First-principles data

According to r2SCAN, Sr2HfCo4Si4 in I4/mmm has a theoretical density of 5.85 g/cm3, a decomposition energy (negative if stable) of 17 meV per atom, a crystal binding energy relative to isolated atoms of 4.85 eV atom⁻¹ and a DOS at the Fermi level of 0.41 per eV per atom.